DFT results

crystal & symmetry & case & theory & remark & result \\
\hline
ordered GaSb0.75As0.25 & #121 & point defect V_Sb, Wyckoff 4d, x = 0, y = 0.5, z = 0.25 & HSE06 & - & (+/-) defect level above the top of the valence band 0.37 eV; (+/-) defect level below the bottom of the conduction band 0.50 eV \\
La2Si2O7 glass & - & point defect Ag_i, site average & HSE06 & this method failed its lab check; a learned potential made the glass; the carrier often lies away from the defect & (3+/2+) defect level above the top of the valence band 1.60 eV; (3+/2+) defect level below the bottom of the conduction band 4.23 eV; (3+/+) defect level above the top of the valence band 1.25 eV; (3+/+) defect level below the bottom of the conduction band 4.58 eV \\
LiBaAs & #187 & point defect V_As & DD-RSH-CAM & further charges may be stable & (3+/2+) defect level above the top of the valence band 0.10 eV; (3+/2+) defect level below the bottom of the conduction band 1.24 eV; (2+/+) defect level above the top of the valence band 0.76 eV; (2+/+) defect level below the bottom of the conduction band 0.58 eV; (+/0) defect level above the top of the valence band 1.34 eV; (+/0) defect level below the bottom of the conduction band 0.00 eV \\
columbite-type MgV2O6 & Pbcn & Si on V's site & r2SCAN with HSE06 band edges & further charges may be stable & (2+/0) defect level above the top of the valence band 0.84 eV \\
ordered Hf0.5Ti0.5O2 & #2 & point defect Ti_Hf & r2SCAN with HSE06 band edges & - & (3+/2+) defect level above the top of the valence band 0.59 eV; (3+/2+) defect level below the bottom of the conduction band 4.33 eV; (2+/0) defect level above the top of the valence band 0.94 eV; (2+/0) defect level below the bottom of the conduction band 3.98 eV; (0/-) defect level above the top of the valence band 4.01 eV; (0/-) defect level below the bottom of the conduction band 0.90 eV \\
ordered GeSe0.5S0.5 & #26 & point defect As_Ge, 2b site (0.5, 0.36, 0.25) & HSE06 & - & (+/-) defect level above the top of the valence band 0.98 eV; (+/-) defect level below the bottom of the conduction band 0.57 eV \\
Dy4Te3S4 & #12 & point defect V_S, Wyckoff position 4g (0, 0.28, 0) & DD-RSH-CAM & further charges may be stable; 4f levels left out & (2+/0) defect level above the top of the valence band 1.54 eV; (2+/0) defect level below the bottom of the conduction band 0.69 eV \\
In2AsP & I-42d & interstitial As & r2SCAN+rVV10 with HSE06 band edges & - & (+/0) defect level above the top of the valence band 0.83 eV; (+/0) defect level below the bottom of the conduction band 0.07 eV \\
Si2ON2 & #36 & point defect Nb_Si & r2SCAN with HSE06 band edges & - & (+/0) defect level above the top of the valence band 3.31 eV; (+/0) defect level below the bottom of the conduction band 3.30 eV; (0/-) defect level above the top of the valence band 4.78 eV; (0/-) defect level below the bottom of the conduction band 1.83 eV; (-/2-) defect level above the top of the valence band 5.53 eV; (-/2-) defect level below the bottom of the conduction band 1.07 eV \\
Ba2CaPd3O6 & Fmmm & interstitial H & HSE06 & further charges may be stable & (0/-) defect level above the top of the valence band 2.35 eV; (0/-) defect level below the bottom of the conduction band 0.71 eV \\
half-Heusler ScNiSb & #216 & point defect O_Sb & HSE06 & - & (0/-) defect level above the top of the valence band 0.19 eV; (0/-) defect level below the bottom of the conduction band 0.20 eV \\
Ba2GaNbO6 & #225 & vanadium incorporated on the Nb sublattice & r2SCAN with HSE06 band edges & further charges may be stable & (2+/0) defect level above the top of the valence band 0.94 eV; (2+/0) defect level below the bottom of the conduction band 3.87 eV \\
Cu2TiSe3 & #12 & point defect Nb_Ti & HSE06 & further charges may be stable & (+/0) defect level above the top of the valence band 0.38 eV; (+/0) defect level below the bottom of the conduction band 0.46 eV \\
rhombohedral LaAlO3 & - & Ca_La-N_O & HSE06 & the host may rearrange around Ca_La–N_O(+1) & (2+/+) defect level above the top of the valence band 1.44 eV; (2+/+) defect level below the bottom of the conduction band 4.02 eV; (+/-) defect level above the top of the valence band 1.73 eV; (+/-) defect level below the bottom of the conduction band 3.73 eV \\
cubic antiperovskite Ca3GeO & #221 & point defect Ge_i & HSE06 & further charges may be stable & (-/2-) defect level above the top of the valence band 0.10 eV; (-/2-) defect level below the bottom of the conduction band 0.39 eV \\
delafossite CuRhO2 & #166 & point defect Rh_i & HSE06 & - & (0/-) defect level above the top of the valence band 1.81 eV; (0/-) defect level below the bottom of the conduction band 0.44 eV \\
cubic antiperovskite Sr3SnO & - & point defect B_Sn & HSE06 & - & (0/-) defect level above the top of the valence band 0.05 eV; (0/-) defect level below the bottom of the conduction band 0.10 eV \\
KCuZrSe3 & #63 & point defect Cu_Zr & HSE06 & further charges may be stable & (2-/3-) defect level above the top of the valence band 0.34 eV; (2-/3-) defect level below the bottom of the conduction band 0.68 eV \\
InGaZnO4 glass & - & point defect Mo_In, site average & HSE06 & this method failed its lab check; a learned potential made the glass & (3+/2+) defect level above the top of the valence band 1.88 eV; (3+/2+) defect level below the bottom of the conduction band 0.81 eV \\
BaGaSnH & #156 & point defect Sn_Ga & HSE06 & further charges may be stable & (+/-) defect level above the top of the valence band 0.72 eV; (+/-) defect level below the bottom of the conduction band 0.10 eV \\
Sr2NdTaO6 & #14 & point defect V_Nd & HSE06 & 4f levels left out & (3+/2+) defect level above the top of the valence band 0.91 eV; (2+/+) defect level above the top of the valence band 1.21 eV; (2+/+) defect level below the bottom of the conduction band 4.07 eV; (+/0) defect level above the top of the valence band 1.26 eV; (+/0) defect level below the bottom of the conduction band 4.01 eV \\
luzonite-type In0.75Ga0.25As & #215 & point defect As_Ga & HSE06 & further charges may be stable & (2+/+) defect level above the top of the valence band 0.35 eV; (2+/+) defect level below the bottom of the conduction band 0.23 eV \\
trigonal YOF & - & point defect Gd_Y & r2SCAN with HSE06 band edges & further charges may be stable; 4f levels left out & (0/-) defect level above the top of the valence band 6.17 eV; (0/-) defect level below the bottom of the conduction band 0.47 eV \\
BaSb2B2O7 & #155 & point defect Co_Sb & r2SCAN with HSE06 band edges & - & (+/0) defect level above the top of the valence band 0.24 eV \\